Na substituting for Ta in amorphous Ta4N5, mean over sites by PBEsol on r2SCAN geometries (remark: not checked against measurements; a learned potential made the glass; only 1 site gave a value; sites were chosen for an easy hop of the host's atom) => impurity–vacancy binding energy with a neighboring V_Ta (positive values mean attraction) -0.88 eV, barrier to jump into a neighbouring Ta vacancy 1.02 eV, vacancy-hop activation energy relative to Ta self-diffusion (migration barrier difference minus binding energy) 0.50 eV